{"compound": "In-Ga-Zn oxide (amorphous, 3:1:1 metal atomic ratio)", "system": "In atom (bonded to 6 O; 3.24 Å from the defect) at an O vacancy (charge 0; the missing O was bonded to 3 In; nearest metals In at 1.7 Å, In at 1.8 Å, In at 2.2 Å, In at 3.2 Å and Ga at 3.6 Å)", "method": "LAK on r2SCAN geometries", "remark": "such values missed their lab check, which had only other elements; a learned potential made the glass", "¹¹⁵In C_Q [MHz]": 206}
{"compound": "zircon-type HfSiO4", "system": "interstitial H, charge +1, atom: Hf with 8 O at 2.04 to 2.29 Å and 1 H at 2.53 Å, 2.5 Å from the defect", "method": "r²SCAN", "ground-state Bader charge of Hf [e]": 2.72, "Bader charge difference Δq of Hf (defective minus pristine crystal) [e]": -0.02}